Computed values

formula; symmetry; theory; remark; V/N [Å³ per atom]
intermetallic MnPtFe10; P1, No. 1; HSE12s; doubtful: this method may have relaxed the cell to another structure than the given one; 14.3